DFT results

[r²SCAN+rVV10] mercury monoxide (P4₂/ncm): density = 10.06 g/cc, energy relative to the most stable decomposition products = 50 meV per atom, cohesive energy of the solid = 2.19 eV per atom; vs measured: HgO (Pnma): density 11.3 g/cm³, cohesive energy 401.32 kJ/mol (enthalpy of atomisation at 298 K)
[r²SCAN] LiLu₃O₅ (P1̄): density = 8.75 g/cc, energy relative to the most stable decomposition products = 62 meV per atom, cohesive energy of the solid = 6.69 eV per atom
[r²SCAN] YRuCdH6 (F-43m): density = 6.07 g/cc, cohesive energy of the solid = 3.15 eV per atom, electronic DOS g(E_F) = 0.46 per eV per atom
[r²SCAN+U] Mn2FeRuO6 (R3): density = 5.61 g/cc, energy relative to the most stable decomposition products = 25 meV per atom
[r²SCAN] YAu₂Cd (Fm3̄m): density = 11.89 g/cc, cohesive energy of the solid = 3.73 eV per atom, electronic DOS g(E_F) = 0.48 per eV per atom
[r²SCAN+U] NaVWCl₆ (P312): density = 3.62 g/cc, energy relative to the most stable decomposition products = -5 meV per atom
[r²SCAN] Li₃Mg₂ZnN₃ (I4̄m2): density = 3.28 g/cc, energy relative to the most stable decomposition products = 1 meV per atom, cohesive energy of the solid = 3.31 eV per atom
[r²SCAN+rVV10] KVWBr₆ (P312): density = 4.48 g/cc, cohesive energy of the solid = 3.61 eV per atom